| Formula | Space group | Case | Method | Remark | Result |
|---|---|---|---|---|---|
| niobium vanadium carbide (Nb5VC6) | P-3m1 | - | PET-OMat-S (machine-learned potential) | - | shear modulus (Hill average) 163.7 GPa; Young's modulus (Hill average) 412.3 GPa; elastic constant C11 490.1 GPa; elastic constant C12 169.6 GPa; elastic constant C13 195.5 GPa; elastic constant C33 469.5 GPa |
| intermetallic Pd2AuSn2 | P3m1 | - | GGA-PBEsol | - | phonon-limited resistivity at 300 K 18.4 μΩ cm |
| MgCd2ZnSe4 | R3m | - | AM05+U | - | hole mass (harmonic mean over directions) 0.281 m_e |
| RbGeSbI6 | P312 | - | GGA-PBEsol | - | elastic constant C13 7.82 GPa; elastic constant C33 6.62 GPa; elastic constant C44 4.36 GPa; Poisson's ratio (Hill average) 0.333; longitudinal speed of sound in a polycrystal 1.762 km/s; transverse speed of sound in a polycrystal 0.881 km/s |
| gadolinium gallium oxide (Gd3GaO) | Pm-3m | - | PBEsol+SOC | not the ground state | computed band gap 0.00 eV |
| zirconium titanium copper nitride (ZrTi2CuN) | P4/mmm | - | DFT-LDA | - | density of states within about 0.2 eV of the Fermi level 0.826 states/eV per atom |
| scandium gallium aluminum nitride (ScGaAl2N4) | P2/m | - | GGA-PBEsol | - | energy of formation -1.21 eV/atom |
| B3PAsSb | Cm | +1.6% uniaxial strain along [100] | HSE | - | computed smallest direct gap 1.625 eV |